First-principles data

Task: estimate the r2SCAN+rVV10 result for ordered WTe1.5Se1.5 in P-1.
Answer: energy of mixing from WTe3 and WSe3 in the Cmcm structure 22.05 meV/atom